Computed values

(001)-oriented WRh2 surface (I41/amd, no. 141), 11.5 Å slab / HSE06 (remark: doubtful: it includes the strain energy of another functional's geometry) / surface formation energy: 3.49 J m⁻²
Fe4NiInGa (Cm, no. 8) / PBEsol+DMFT / largest persistent d-electron local moment in the paramagnet: 2.077 μ_B / largest instantaneous d-electron local moment: 2.474 μ_B
ordered PbS0.25Se0.75 (P21/m, no. 11), V(Se)⁰ (site 3 of 3), 32 atoms per supercell, pure elements as reference / PET-MAD-S 1.6 (machine-learned potential) / ΔEf: 2.75 eV
(11-20)-oriented HgSnS surface (P3m1, no. 156), 3.9 Å slab / HSE06 / E_vac − E_CBM: 3.55 eV
CuAsO4 (I41md) / SevenNet-l3i5+D3(BJ) (machine-learned potential) / bulk modulus B: 190 GPa
HT-TiPtGe (Pnma) / MS-PBEl (remark: doubtful: it includes the strain energy of another functional's geometry) / formation energy from the elements: -0.91 eV atom⁻¹
NaLa2NbO6 (R3), Ba substituting for La (site 2 of 2), 1 in 6 / PBEsol / cell spin magnetic moment: 0.997 μ_B / maximum spin magnetic moment on a single atom: 0.117 μ_B
Ti6CoGa2 (P-62m, no. 189), V(Ti)⁰ (13-fold site), 27 atoms per supercell, pure elements as reference / PET-OMat-S (machine-learned potential) / ΔEf: 2.51 eV